Simulation summary

Within WC, Ba2LaRuO6 (C2/m) (at 5 GPa) (remark: doubtful: it includes the strain energy of another functional's geometry) is found to have a relative enthalpy ΔH vs. the R-3 polymorph of -0.130 meV/atom.